Crystal & Space group & Method & Lowest ω$_{opt}$(Γ) (< 0 if imaginary) [1/cm] \\
\hline
Hg5S4Te & I-4m2 & Stillinger-Weber (force field) & 36.92 \\
MnFeCoNi & P2/m, no. 10 & MACE-MPA-0 (machine-learned potential) & 112.1 \\